formula & symmetry & case & theory & remark & result \\
\hline
MgTaCu2 & P4/mmm & on the lattice of MgTaRu2 & MACE-MPA-0 (machine-learned potential) & without LO-TO splitting & maximum zone-center phonon frequency (no LO-TO splitting) 234 1/cm \\
AgGa$_2$Ge & P4/mmm & using the MgGa$_2$Ge cell parameters & r2SCAN meta-GGA & doubtful: it relaxed to a cell whose proportions differ from the given one's by over 8% & electronic DOS in a window of about ±0.2 eV centered on the Fermi energy 0.320 states/eV per atom; average electron speed at the Fermi level 11.55 10⁵ m/s; ħω_p (directional average) 9.260 eV; intraband plasma frequency ω$_p$ (E ∥ ab) 9.239 eV; free-carrier plasma energy in the c direction 9.303 eV; directionally averaged resistivity–mean free path product 7.771 10⁻¹⁶ Ω m² \\
Pb$_2$AlTaO$_6$ & Fm$\bar{3}$m & - & OFR2 & - & calculated energy gap 2.79 eV \\
Sn$_2$CN$_4$ & Aea2 & +2.4% uniaxial deformation along [001], cell otherwise fixed & r2SCAN meta-GGA & - & strain energy E$_s$ 3.018 meV atom⁻¹; uniaxial stress (tension positive) 2.135 GPa \\
YNbO$_4$ & Cmc2$_1$ & - & r2SCAN meta-GGA & - & minimum optical phonon frequency ω$_{min}$ at the Γ point (imaginary modes negative) 80.20 1/cm; average electronic part of the relative permittivity 4.719; isotropically averaged refractive index n(λ → ∞) 2.172 \\
SrGa$_2$H$_6$ & R3m & - & r2SCAN+rVV10 & - & formation energy -0.09 eV/atom \\
YZnGa & P6$_3$mc & pressurized to 8 GPa & DFT (PBEsol) & without LO-TO splitting & maximum zone-center phonon frequency (no LO-TO splitting) 248 1/cm \\
Ga$_6$PSb$_5$ & Pmm2 & - & PET-OMat-S (machine-learned potential) & without LO-TO splitting & maximum zone-center phonon frequency (no LO-TO splitting) 319 1/cm \\
Co2CuAl & Fm-3m & - & HSEsol & doubtful; without LO-TO splitting & maximum zone-center phonon frequency (no LO-TO splitting) 304 1/cm \\
BiSb$_3$S$_4$Se$_2$ & Cm & - & rVV10 & - & mean atomic volume 26.6 Å³ per atom \\
Ga$_2$Al$_2$NSb$_3$ & Cm & - & DFT (PBEsol) & - & formation energy -0.04 eV/atom \\
Ga$_2$AlN$_3$ & P3m1 & pressurized to 5 GPa & r2SCAN meta-GGA & - & ΔV/V$_0$ -2.330 % \\